First-principles data

ZnGaAlS4 (space group I-4) (at 1 GPa) was studied in optB88-vdW, where its orientationally averaged effective hole mass (harmonic average) equals 0.743 m_e.

Within rVV10, C20H16 (space group P-1) (remark: doubtful: the cell isn't fully relaxed) is found to have an orientationally averaged effective hole mass (harmonic average) of 2.880 m_e.

C₅H₆N₄S (space group P2₁) was studied in rVV10, where its orientationally averaged effective hole mass (harmonic average) equals 3.819 m_e.

Mg₄Zn₃O₇ (space group R3m) (-3% biaxial strain in the (11-20) plane) was studied in DFT-r2SCAN, where its orientationally averaged effective hole mass (harmonic average) equals 1.263 m_e, its ΔE vs. the undeformed cell equals 21.29 meV per atom and its mean in-plane stress σ∥ (positive = tensile) equals -12.31 GPa.

Within r²SCAN+rVV10, post-aragonite strontium carbonate is found to have an orientationally averaged effective hole mass (harmonic average) of 1.704 m_e.

C20Cl14N4 (space group P-1) (at 3 GPa) was studied in DFT-r2SCAN, where its orientationally averaged effective hole mass (harmonic average) equals 3.153 m_e.

K3SeO4F (space group P-43m) was studied in HSEsol (remark: doubtful), where its orientationally averaged effective hole mass (harmonic average) equals 5.191 m_e.

Within DFT-PBEsol, Ca₉Te₂SeC₉ (space group P-62m) is found to have an orientationally averaged effective hole mass (harmonic average) of 0.437 m_e.

Gd2S3-type Y2O3 (space group Pnma) (+0.8% biaxial strain in the (001) plane) was studied in DFT-r2SCAN (remark: doubtful), where its orientationally averaged effective hole mass (harmonic average) equals 1.344 m_e.

C₄H₅N₃O₅ (space group P-1) (-2.4% biaxial strain in the (001) plane) was studied in r²SCAN+D4 (remark: doubtful), where its orientationally averaged effective hole mass (harmonic average) equals 3.964 m_e.

Within vdW-DF3-opt2, indium gallium zinc oxide (InGaZnO₄) (space group R3m) (remark: doubtful) is found to have an orientationally averaged effective hole mass (harmonic average) of 1.024 m_e.

Within rSCAN, Pb₂HfSnO₆ (space group P4/mmm) (remark: doubtful) is found to have an orientationally averaged effective hole mass (harmonic average) of 1.635 m_e.